Calculated properties

With rev-vdW-DF2, we obtain for hexagonal B3N4Sc [P-6m2] a heat of formation of 0.11 eV/atom.